Compound & Symmetry & System & Method & Remark & Result \\
\hline
Y4Bi3 & I-43d & Cd substituting for Bi, 1 in 12 & DFT-HSE06 & - & D(E) averaged from about 0.4 eV below to about 0.4 eV above EF 0.813 states/eV per atom \\
MgSc2Au4Al & #166 & neutral Mg-site vacancy, 32-atom simulation cell & DFT-PBEsol & - & D(E) averaged from about 0.4 eV below to about 0.4 eV above EF 0.457 states/eV per atom \\
TaS2 & #166 & substitutional Li on the Ta site, 1 of 8 replaced & BEEF-vdW & doubtful & D(E) averaged from about 0.4 eV below to about 0.4 eV above EF 0.343 states/eV per atom \\
Zr2Al3 & #43 & substitutional W on the Zr site, 1 of 12 replaced & DFT (LDA) & - & D(E) averaged from about 0.4 eV below to about 0.4 eV above EF 0.495 states/eV per atom \\
Ga6N3P2As & Pm & neutral Li interstitial, 24-atom cell & r2SCAN+D4 & - & D(E) averaged from about 0.4 eV below to about 0.4 eV above EF 0.120 states/eV per atom \\
Ra2VNbO6 & Fm-3m & - & r2SCAN-L & not the ground state & D(E) averaged from about 0.4 eV below to about 0.4 eV above EF 0.289 states/eV per atom; spin polarization near EF 94.72 %; highest spin moment of any atom 1.669 μ_B \\
HfPt2Ag & #123 & - & r2SCAN+rVV10 & - & D(E) averaged from about 0.4 eV below to about 0.4 eV above EF 0.258 states/eV per atom \\
Au & #225 & Ru substitutional, 1 of 27 replaced & DFT-r2SCAN & - & D(E) averaged from about 0.4 eV below to about 0.4 eV above EF 0.417 states/eV per atom \\
Ti4GaC2S & P-6m2 & neutral Ti vacancy (site 1 of 2), 32-atom cell & LAK & - & D(E) averaged from about 0.4 eV below to about 0.4 eV above EF 0.351 states/eV per atom \\
CaLa5S8 & #82 & - & vdW-DF-cx & - & D(E) averaged from about 0.4 eV below to about 0.4 eV above EF 0.513 states/eV per atom \\
Pd2B & Pnnm & N substituting for B, 1 in 8 & DFT-r2SCAN & - & D(E) averaged from about 0.4 eV below to about 0.4 eV above EF 0.257 states/eV per atom \\
Ni2VS4 & #74 & substitutional Fe on the Ni site (4-fold site), 1 of 8 replaced & DFT-PBEsol & - & D(E) averaged from about 0.4 eV below to about 0.4 eV above EF 0.641 states/eV per atom; spin polarization near EF 2.97 %; total spin magnetic moment of the cell 3.07 μ_B; highest spin moment of any atom 1.183 μ_B \\